When CH3CHCH2 on Al/Rh-terminated RhAl(110) is calculated with r²SCAN+rVV10//rev-vdW-DF2 (remark: the same calculation in rev-vdW-DF2 missed its lab check on binding energies), the harmonic Gibbs free energy of adsorption at 10 Pa and 200 °C is 0.10 eV, the harmonic Gibbs free energy of adsorption at 10 Pa and 300 °C is 0.35 eV and the harmonic Gibbs free energy of adsorption at 10 Pa and 400 °C is 0.61 eV. We ran ωB97M-V/C-PCM//B3LYP-D4 on the reaction in which the F⁻ anion, accompanied by the NH4⁺ cation, splits the Si–O bond of Si(CH3)(OH)2–OSiH3 (a cluster model of a low-dielectric-constant organosilicate) in water (3 extra explicit H2O, [preassociated etchant] = 1 M, associative mechanism) (remark: this method missed its lab check) and found that its Gibbs free energy of the reactant complex relative to the separated reactants at 25 °C is 10.2 kJ/mol, its relative Gibbs energy of TS1 (Si-F formation, 25 °C, separated reactants taken as zero) is 50.5 kJ/mol, its G(adduct intermediate) − G(separated reactants) at 25 °C is 35.6 kJ/mol, its free energy of the second transition state (Si–O bond breaking) relative to the isolated reactants at 25 °C is 65.1 kJ/mol and its ΔG of the product complex vs. separated reactants (25 °C) is 25.5 kJ/mol. When an O_i center in sapphire (Al2O3) (net spin moment: 1 μB for charge +1, 0 μB for charge 0) is calculated with HSE06 (remark: the carrier changes its orbital on the way; such barriers missed their lab check, and real ones can be far lower), the Marcus hole-capture barrier, q = 0 is 0.03 eV. We ran HSE06 on r²SCAN geometries on an O atom (bonded to 4 Zn at 1.94 to 2.04 Å) in amorphous Ga-Zn oxide (Ga:Zn = 1:1) (defect-free, quenched sample 1) (remark: such values missed their lab check; a learned potential made the glass; the sign means little, as η is near 1) and found that its C_Q (e²qQ/h) of ¹⁷O is 1.54 MHz. We ran r2SCAN on an O atom (bonded to 1 Ga and 2 Zn; 3.80 Å from the defect) at interstitial H (charge -1; as a hydroxyl; nearest metals In at 2.5 Å, Ga at 2.5 Å, Ga at 2.6 Å, Zn at 2.6 Å and In at 3.1 Å) in amorphous InGaZnO4 of low density (5.53 g/cm³) (remark: not checked against measurements; a learned potential made the glass; metals trap two of the electrons, and in HSE06 such forms are almost never as stable as charge +1; includes a lasting rearrangement of the glass; without the cell's charged background, about 0.2 eV higher per unit of positive charge; with the core hole its sign may differ) and found that its O 1s XPS binding energy shift (initial-state approximation) referenced to the mean of all O sites in the defect-free film is -0.01 eV and its initial-state chemical shift of the O 1s XPS binding energy from the same atom's defect-free value is 0.11 eV. When Cr on Mo's site in 2H-MoSe2 [P63/mmc] is calculated with r²SCAN+rVV10, the Bader charge of the Cr atom in charge state -1 is 1.10 e. When the La adatom on the Si-terminated (112) surface of ThSi2-type LaSi2 (ideal bulk truncation, energetically most favorable termination) is calculated with r²SCAN + transition-state theory with r²SCAN vibrations (remark: this method missed its lab check on pure metals' adatoms; a lower path may exist; uses lower magnetic states in which it wasn't relaxed; this ideal face wouldn't be stable in equilibrium), the log10 of the surface-defect hopping diffusivity in cm²/s at 300 °C, parallel to [-110] is -27.7, the log10(δD_s / cm³ s⁻¹) at 100 °C along [-110], stoichiometric crystal is -91.2, the log10(δD_s / cm³ s⁻¹) at 300 °C along [-110], stoichiometric crystal is -62.3 and the log10(δD_s / cm³ s⁻¹) at 400 °C along [-110], stoichiometric crystal is -54.3. We ran r²SCAN+rVV10 on Ni and found that its percentage deviation of the relaxed volume from the rev-vdW-DF2 result is -2.7 %.